DFT results

## In3GaTe4 [Pm]
PET-MAD-S 1.6+D3(BJ) (machine-learned potential) results
remark: without LO-TO splitting
highest-frequency Γ mode without LO–TO splitting: 240 1/cm

## ZrMoC2 [P4/mmm]
PBEsol results
θD from the mean sound velocity: 725.4 K

## CdZn3S3Se [Cm], +1.6% biaxial strain parallel to (001)
LDA results
V/N: 20.8 Å^3/atom

## KV4Ni3O12 [R-3]
r²SCAN results
max. atomic spin moment ms: 1.630 μ_B

## SnGeGaSb3Te8 [Pm], uniaxial strain ∥ [010]: -1.2%
LDA results
remark: doubtful
strain energy per atom: 0.715 meV/atom

## Ni7Pd [Fm-3m]
PBE results
ρ: 9.316 g/cm³
mean nearest-neighbor separation: 2.535 Å
a-axis length: 7.171 Å
average Pd-site bond length (12 nearest neighbors): 2.535 Å

## WVO3F2 [Cmcm]
r²SCAN results
max. atomic spin moment ms: 2.550 μ_B

## YMnCo [Imma]
PBEsol results
near-Fermi-level density of states (DOS, window half-width ≈ 0.2 eV): 1.036 states/eV per atom
spin polarization P close to the Fermi level: -9.19 %
max. atomic spin moment ms: 2.165 μ_B

## SnSi2O6 [C222]
vdW-DF-cx results
remark: doubtful
hole effective mass (harmonic mean over directions): 1.696 m₀

## BaZrO2 [R3m], -3% [0001] uniaxial strain, lateral dimensions fixed
rev-vdW-DF2 results
mean magnitude of the group velocity on the Fermi surface: 2.048 10⁵ m/s
strain energy per atom: 6.118 meV/atom
longitudinal stress in uniaxial tension (+) or compression (−): -3.078 GPa

## Sb2STe2, sheet, strained +2.4% along both in-plane axes
r²SCAN results
computed min. direct gap: 1.038 eV

## InAlP2 [P-4m2]
PBEsol results
static εr: 12.2